DFT results

bismuth-doped SiGe (F-43m) with a dopant concentration of 3.7×10²⁰ atoms/cm³ (1.56% of the germanium replaced), ordered alloy, periodic array of neutral dopants, at the undoped r2SCAN lattice, no spin-orbit coupling / LAK on r²SCAN geometries (remark: the same calculation in HSE06 missed its lab check) / calculated E_g(charged) − E_g(neutral) for the undoped host with as many extra electrons in jellium: -0.001 eV / conductivity effective mass of the undoped host with an equal electron concentration in jellium: 0.338 m_e / bare free-carrier plasmon energy of the impurity-free host with the same number of added electrons in jellium: 1.22 eV